Simulation summary

The point defect Ga_{Pb} in O6Pb2TiZr (space group R3m) (on the 3a site with 9 O neighbours at a mean 2.77 Å) was studied in r2SCAN meta-GGA, where its r_min(Ga–O), charge state q = +1 equals 1.88 Å, its displacement of Ga from the lattice site in charge state +1 equals 1.36 Å, its r_min(Ga–O), charge state q = -1 equals 2.18 Å and its displacement of Ga from the lattice site in charge state -1 equals 0.28 Å.